DFT results

Li1 N1 O1 Sn1 (R3m, no. 160) by SCAN+rVV10 -> m_h* (harmonic average over directions) 0.872 m_e
ordered In0.8Al0.2Sb0.6P0.4 (Cm, no. 8) by r2SCAN meta-GGA (remark: without LO-TO splitting) -> highest Γ-point phonon frequency 406 1/cm
S5 Te1 Zn6 (Cm, no. 8), uniaxial strain ε = -1% along [010] by r²SCAN+D4 -> strain-induced change in total energy 0.608 meV/atom, longitudinal stress in uniaxial tension (+) or compression (−) -0.946 GPa
Au1 Ga1 S2 (P42/m, no. 84) by r2SCAN meta-GGA -> computed E_g 3.1 eV
Pd3MgCu2 (P-3m1) by r²SCAN+D3(BJ) -> volume per atom 14 Å³ per atom
ordered Sn0.5Ge0.25Si0.25 (R3m, no. 160), (0001) plane strained biaxially by +1.5% by GGA-PBEsol -> strain-induced change in total energy 4.460 meV/atom, direction-averaged in-plane stress σ_ip (positive for tension) 1.812 GPa
Hg1 Se4 Si1 Tl2 (I-42m, no. 121) by r²SCAN+SOC -> computed E_g 0.3 eV
theta-TaN (P-6m2) by GGA-PBEsol -> computed E_g 0.0 eV; vs expt.: TaN (ε, hexagonal, P-62m): band gap = 0 eV (a metal, no gap)
Cu4 Ni1 Sn1 (F-43m, no. 216) by WC -> mean density of states in a window of roughly ±0.2 eV centred on E_F 0.580 states/eV per atom
BeTe (F-43m), +1.5% biaxial strain in the (111) plane, other dimensions held by WC -> computed smallest valence-to-conduction band gap at the same k-point 3.294 eV; vs expt.: unstrained BeTe (F-43m): smallest direct gap = 4.1 eV (298 K)
Al1 Ge1 K1 O4 (I-4, no. 82), same cell size and shape as KAlSiO4 by HSE06 hybrid DFT -> computed smallest valence-to-conduction band gap at the same k-point 6.192 eV
BaCaTe2 (P4/mmm) by r²SCAN0 -> computed E_g 3.2 eV